Simulation summary

Calculations on Ru(CH3NC(CH3)NCH2)(Me-amd)(CO)2 adsorbed on Al/Ru-terminated RuAl(110) (Me-amd: N,N'-dimethylacetamidinate) with RPBE//rev-vdW-DF2 (remark: the same calculation in rev-vdW-DF2 missed its lab check) yield a reaction energy of formation from solid ruthenium and the gases CH4, NH3, H2O and H2 of 14.23 eV.